First-principles data

Cu₂HgSiTe₃S [Cm, No. 8] was studied in r2SCAN + spin-orbit coupling (remark: The undoped crystal's own electrons and holes change the coefficient by 10 μV/K or more up to 10¹⁸ per cm³ at 300 K, up to 10¹⁹ at 600 K and up to 10²⁰ at 900 K, and the second set's often at heavier doping and lower temperature too. Those values, of which some even have their sign reversed, hang on the gap, and on giving electrons and holes the same relaxation time. r2SCAN usually makes a gap too narrow. HSE06 gives these bands a gap of 0.70 eV), where its intrinsic carrier density at room temperature equals 1.3e+17 cm⁻³, its intrinsic carrier density at 600 K equals 2.4e+18 cm⁻³ and its intrinsic carrier density at 900 K equals 9.7e+18 cm⁻³.
Ga₂SiO₄F₂ [Pnma, No. 62] was studied in DFT (r2SCAN), where its Ga a-axis RMS displacement at 298 K equals 0.060 Å, its rms vibrational amplitude of Ga in the b direction at 298 K equals 0.058 Å, its u_rms,∥c(Ga, 298 K) equals 0.063 Å, its Si a-axis RMS displacement at 298 K equals 0.054 Å, its rms vibrational amplitude of Si in the b direction at 298 K equals 0.055 Å and its u_rms,∥c(Si, 298 K) equals 0.053 Å.